Simulation summary

- OSG (SiCOH) with one methyl group per Si atom (modeled as Si22C22O33H66), reaction Si-O + H2O → Si-OH + H-O of one molecule with one Si-O bond, lowest found in a search over such bonds: rev-vdW-DF2 on r2SCAN+rVV10 geometries (remark: barely checked against measurements; the glass is a bond-switching model; probably about 0.2 eV too low, to judge by coupled cluster on molecules) E_TS (vs. free gas + empty glass) 0.98 eV
- methylated amorphous SiO2 (a model of SiOCH), with 2.8 Si-CH3 and 1.4 OH per nm², reaction [C4H11NSi]H* + RuO4 → [C4H11NSi]ORuO2(OH)* at a full inhibitor layer of bis(dimethylamino)dimethylsilane (bound by SiMe2(NMe2)2 + H* → SiC4H12N* + C2H7N; 0.7 per nm²), 1.45 nm² cell: HSE06-D3(BJ)//r2SCAN+rVV10 (remark: not checked against measurements; its electronic state is in doubt; one patch of a glass that a learned potential made; the slab may have a lower form) transition-state level, with the zero of energy at the separated reactants -0.25 eV, E_TS − E_IS, with the adsorbed state as initial state (IS) 0.23 eV